Calculated properties

r2SCAN+rVV10 run on hydroxylated α-cristobalite SiO2(101) with 4.9 single silanols per nm², reaction O-HfI3* + NH3 → O-HfI2(NH2)* + HI (co-reactant's ligand exchange; following O-H* + HfI4 → O-HfI3* + HI; the grafted Hf is bonded to one O and one OH of the surface), 1.63 nm² slab cell (remark: not checked against measurements) finished: energy of adsorption before reaction, with negative values for bound states = -1.22 eV, E(separated products) − E(separated reactants) = 0.86 eV, reaction energy for the lowest-energy site found, between separated reactants and separated products = 0.65 eV, reaction energy from separated reactants to adsorbed products, before desorption = 0.29 eV, E_des of the gaseous product = 0.57 eV
RPBE//r2SCAN+rVV10 run on Si(001)-2x1:Cl, reaction SiH4(g) + Cl* → H* + SiH3Cl(g) (exchange with a surface group; the two bonds swap partners) at a surface Ge atom next to Ge, 2.36 nm² slab cell (remark: not checked against measurements) finished: energy of adsorption before reaction, with negative values for bound states = 0.07 eV
HSE06-D3(BJ)//r2SCAN+rVV10 run on clean Si(001)-2×1, reaction Si3H8(g) → Si3H7* + H* (dissociative adsorption) at neighbouring atoms of two dimers in one row (bare Si and bare Si), 2.36 nm² cell (remark: not checked against measurements) finished: energy of adsorption before reaction, with negative values for bound states = -1.04 eV, energy change from the separated reactants to the product, at the best site located = -2.65 eV
RPBE//r2SCAN+rVV10 run on H-covered Ge(110), reaction SiH2Cl2(g) + H* → SiHCl2* + H2(g) (exchange with a surface group; the two bonds swap partners) at a surface Ge atom, 1.36 nm² cell (remark: not checked against measurements) finished: energy of adsorption before reaction, with negative values for bound states = 0.13 eV, E(separated products) − E(separated reactants) = 0.16 eV, reaction energy from separated reactants to adsorbed products, before desorption = 0.18 eV, E_des of the gaseous product = -0.02 eV